formula & case & functional & remark & electronic energy of the second transition state relative to the separated reactants (Si-Cl breaks) [kJ/mol] \\
\hline
the aqueous cleavage of the Si-Cl bond of SiH(SiH3)2-Cl (a cluster model of silicon after a halogen's etch) by HF2⁻ & 3 further explicit waters, etchant at 1 mol/L, associative path & ωB97M-V/SMD//B3LYP-D4 & this method missed its lab check; no saddle was found, so a constrained structure stands in for it & -70.5 \\